Simulation summary

SiH3 adsorbed on amorphous SiO2 with 4.1 OH per nm², coverage 0.69 per nm², intact | r2SCAN+rVV10 (remark: one small patch, and a learned potential made the glass; the surface is metastable, as it has a lower form) | deformation energy of the surface 0.01 eV | deformation energy of the adsorbate 0.01 eV | interaction energy of the deformed adsorbate and surface -0.36 eV | nonlocal dispersion term of the adsorption energy -0.14 eV | zero-point energy change on adsorption 0.04 eV | highest harmonic wavenumber of the adsorbate 2283 cm-1
imidazole adsorbed on Si(100)-(2×1), with one OH and one H on each dimer, and every OH on the same side of the row, coverage 0.85 per nm², intact | r2SCAN+rVV10 | deformation energy of the surface 0.26 eV | deformation energy of the adsorbate 0.01 eV | interaction energy of the deformed adsorbate and surface -1.09 eV | nonlocal dispersion term of the adsorption energy -0.23 eV